{"compound": "rhombohedral FeAlO3", "space_group": "R32", "system": "at 4 GPa", "method": "rigid-ion Morse (force field)", "remark": "without LO-TO splitting", "top zone-centre optical mode [cm^-1]": 907}